crystal; symmetry; system; theory; remark; result
(110)-oriented ordered W₀.₅Mo₀.₅Pt₂ surface; P4/mmm; 3.9 Å film; HISS+SOC; doubtful: it includes the strain energy of another functional's geometry; surface energy σ 2.7 J/m²
(101)-oriented GdFe₂B₂ surface; I4/mmm; 6.7 Å film; HSEsol; -; work function 4.7 eV
Hf2ZnC; P21/m; neutral Zn vacancy, 32-atom cell, from the pure elements; MACE-MPA-0 (machine-learned potential); -; ΔE_f 1.8 eV
ordered Hf₀.₄Zr₀.₆C; C2/m; -; SevenNet-0 (machine-learned potential); -; enthalpy of formation -0.9 eV/atom
MgZn₅S₃Te₃; P3m1; neutral antisite Zn on the Te sublattice (Zn_Te) (site 3 of 3), 36-atom cell, from the pure elements; DFT-PBEsol; -; ΔE_f 3.4 eV
zinc(II) sulfide (ZnS); Cm; Co atom occupying a Zn lattice site (Co_Zn) (site 2 of 5), 1 in 15; MS0; -; "net spin magnetization integrated over the cell 3 Bohr magnetons; largest single-site spin moment (m_max) 2.532 Bohr magnetons"
Ca₅TaN₄F₂; Amm2; neutral Ca-site vacancy (V_Ca) (5-fold site), 36-atom cell, from the pure elements; DFT-r2SCAN; doubtful: a missing or small moment may come from starting with too little spin, or none; ΔE_f -0.7 eV
NiV₂Se₄; C2/m; -; DFT-PBEsol; -; density of states within about 0.2 eV of the Fermi energy 0.784 states/eV per atom
HfZrBiSb; P3̄m1; Sn atom occupying a Sb lattice site (Sn_Sb) (next to 6 Zr), 1 in 8; LDA+SOC; -; density of states within about 0.4 eV of the Fermi energy 0.397 states/eV per atom
barium monoxide (BaO); -; thin (101̄0)-oriented layer, about 8 Å thick, with Ca for the outermost Ba; HISS+SOC; -; E_vac − E_VBM 4.9 eV
Sn3GeO5; P21; neutral Sn vacancy (site 3 of 3), 36-atom cell, from the pure elements; MACE-MPA-0 (machine-learned potential); -; ΔE_f 1.8 eV
Li₈NbO₆; R3̄; -; OFR2; -; density of states within about 0.4 eV of the Fermi energy 0.406 states/eV per atom
zinc blende aluminium nitride; -; Li atom occupying an Al lattice site (Li_Al), 1 in 27; DFT-PBEsol; -; "net spin magnetization integrated over the cell 2 Bohr magnetons; largest single-site spin moment (m_max) 0.292 Bohr magnetons"
ordered W₀.₅Mo₀.₅Se₁.₅Te₀.₅; P6̄m2; neutral antisite Te on the W sublattice (Te_W), 48-atom cell, from the pure elements; r2SCAN+rVV10; -; ΔE_f 5.1 eV
Cd₂TiO₄; P4₃22; -; mBJ; -; "onset of the high-absorption region (α ≥ 10/μm) 4.126 eV; reflectance (589 nm) 12.29 %; optical constant n at 589 nm 2.080; k at 589 nm 0.000; optical constant n at 193 nm 2.143; k at 193 nm 1.215"
(010)-oriented MgZn₂Te₃ surface; Cc; 6.6 Å film; HSE12s; -; electron affinity (EA) 3.2 eV
Ni₅Ge; C2/m; -; HISS; -; theoretical electronic band gap 0.0 eV
calcium tungsten oxide (CaWO₄); I4₁/a; Mn atom occupying a W lattice site (Mn_W), 12.5% Mn; r2SCAN+rVV10; -; "net spin magnetization integrated over the cell 1 Bohr magnetons; largest single-site spin moment (m_max) 0.828 Bohr magnetons"
SrAgBi; P6₃mc; -; HISS; -; theoretical min. direct gap 0.461 eV
BaCrSeO₆; C2; neutral Cu interstitial defect (Cuᵢ), 27-atom cell, from the pure elements; DFT-PBEsol; -; ΔE_f 1.0 eV
Hf2Se3; C2/c; (010) surface, 5.6 Å film; DFT (LDA); doubtful; density of states within about 0.2 eV of the Fermi energy 0.638 states/eV per atom
(112̄0)-oriented BaPdAs surface; P6̄m2; 6.5 Å film; DFT-r2SCAN; -; surface energy σ 0.9 J/m²
Hf₂Ni; I4/mcm; -; OFR2; doubtful: the average over energy may be far from the value at the Fermi level itself, and can even change the other way; density of states within about 0.4 eV of the Fermi energy 1.149 states/eV per atom
SrZnGa; Imm2; -; DFT-PBEsol; -; average volume per atom 23 Å3/atom
SbVS₄; C2/m; -; HSE06+D3(BJ); -; net spin moment 0.3 μB/atom
AgIn₂Ga₉; P4/mmm; neutral In-site vacancy (V_In), 24-atom cell; DFT-r2SCAN; -; density of states within about 0.4 eV of the Fermi energy 0.383 states/eV per atom
(101̄1)-oriented Nb₆Ni₇ surface; R3̄m; 12.4 Å film; DFT-HSE06; -; theoretical electronic band gap 0.0 eV
Au₆CuAgSn₆; R3; -; DFT-PBEsol; -; "density of states within about 0.4 eV of the Fermi energy 0.346 states/eV per atom; maximum zone-centre vibrational frequency of the computational cell 166.6 1/cm; mixing enthalpy with respect to R3̄ Au₃AgSn₃ and R3̄ Au₃CuSn₃ 0.010 meV per atom"
HfRhCoIn; I4̄m2; Cu atom occupying a Rh lattice site (Cu_Rh), 1 in 8; DFT-r2SCAN; -; energy of substitution 1.5 eV
Ni₃Cu; P4/mmm; Ag atom occupying a Cu lattice site (Ag_Cu), 1 in 8; PBEsol+DMFT; -; "maximum dynamically screened moment of a d shell in the paramagnetic state 0.313 Bohr magnetons; maximum instantaneous local moment of a d shell 1.032 Bohr magnetons"
CoNi2Cu; R-3m; (11-20) surface, 7.4 Å film; DFT-PBEsol; -; net spin moment 0.8 μB/atom
rubidium monouranate (Rb₂UO₄); I4/mmm; neutral Rb-site vacancy (V_Rb), 35-atom cell; DFT-r2SCAN; doubtful: the moment doesn't fit the electron count, so bands are partly filled on this k-mesh; "net spin magnetization integrated over the cell 0.703 Bohr magnetons; largest single-site spin moment (m_max) 0.036 Bohr magnetons"